Calculated properties

Q: What does rev-vdW-DF2 give for the reaction Al(C2H5)3* → Al(C2H5)2* + C2H5* on Al/Sc-terminated Al3Sc(111) precovered with 2.5 Me-amd per nm² (2.03 nm² cell, Me-amd: N,N'-dimethylacetamidinate) (remark: the layer rearranges into a higher form than its reference, and a lower one may exist)?
A: The dTS(Al-C), breaking bond is 2.52 angstrom, the abs(ν_imag) at the TS, rigid slab is 149 1/cm, the net adsorbate charge at the transition state from Bader analysis is -1.00 e and the zero-point energy correction to the forward activation energy is -0.04 eV.

Task: estimate the rev-vdW-DF2 result for the reaction Al(CH3)2Cl2* → Al(CH3)Cl2* + CH3* on Al-terminated Ni2Al3(10-11).
Answer: dTS(Al-C), breaking bond 2.77 angstrom, abs(ν_imag) at the TS, rigid slab 86 1/cm, net adsorbate charge at the transition state from Bader analysis -1.97 e and zero-point energy correction to the forward activation energy -0.02 eV